When a single Nb adatom at a close-packed step of Mo(110) is calculated with r²SCAN+rVV10 (remark: this method missed its lab check on metal adatoms; the slab's magnetism may be an artefact), the E_ads(step foot) relative to the gas-phase atom (negative = exothermic) is -6.794 eV.

We ran r²SCAN+rVV10 on a single Ru adatom at a densely packed step edge of Nb(110) (remark: this method missed its lab check on metal adatoms; the adatom is metastable, as it's lower once it enters or rearranges the surface; the slab's magnetism may be an artefact) and found that its E_ads(step foot) relative to the gas-phase atom (negative = exothermic) is -6.892 eV.

When a single Zn adatom at a densely packed step edge of Ni(100) is calculated with r²SCAN+rVV10 (remark: this method missed its lab check on metal adatoms), the E_ads(step foot) relative to the gas-phase atom (negative = exothermic) is -2.562 eV.

We ran DFT-PBEsol on a single In adatom at a densely packed step edge of Al(100) (remark: the same calculation in r2SCAN+rVV10 missed its lab check on metal adatoms) and found that its E_ads(step foot) relative to the gas-phase atom (negative = exothermic) is -2.948 eV.